Simulation summary

According to DFT (PBEsol), HfMgPtZn (space group #216) has a Debye temperature (elastic) of 270.8 K.
According to r²SCANh, CaLa2O6Ti (space group #148) has an average volume per atom of 14 Å^3/atom.
According to r2SCAN meta-GGA, ordered Sc0.25Ga0.25Al0.5N (space group #111) has an average volume per atom of 12 Å^3/atom.
According to HSE06 hybrid DFT, B2 AlIr (space group #221) ((110) in-plane biaxial strain of +1.5%) has a wavenumber of the lowest-lying optical phonon at the Brillouin zone centre (negative if imaginary) of 258.2 cm-1.
At the HSE06 hybrid DFT level, alpha-GeTe (space group R3m) (remark: doubtful) shows a computed bandgap energy of 0.8 eV. In experiments on GeTe (R3m), the optical gap is 0.8 eV (crystalline, approximate absorption edge, probably Burstein-shifted above the true gap).
According to HSE06 hybrid DFT, Ag2CaCl6Pb (space group #146) has a computed bandgap energy of 4.4 eV.
According to DFT (PBEsol), O12Sc2WY4 (space group #1) has a bulk modulus B_0 of 154 GPa.
According to optB86b-vdW, rhombohedral BaO3Ti (space group #160) has a computed lowest direct band-gap energy E_dir of 2.575 eV. As measured, BaO3Ti (P4mm) has a smallest direct gap of 3.05 eV (298 K, optical absorption).
At the HSE06 hybrid DFT level, IrTiV2 (space group #131) (remark: doubtful: it includes the strain energy of another functional's geometry) shows a formation energy per atom of -0.6 eV per atom.
According to DFT-LDA, Mg5N2Sb2Sr (space group #139) (remark: doubtful: the cell and its end members may not have kept one structure) has an E_mix (ref. Sr3NSb and Mg3NSb, both Pm-3m) of 57.22 meV per atom.
At the r2SCAN meta-GGA level, Ca3La3PdPt2Rh3 (space group #5) shows a formation energy per atom of -0.8 eV per atom.
At the r2SCAN meta-GGA level, Mo5WH6 (space group P-62m) shows an average volume per atom of 9 Å^3/atom.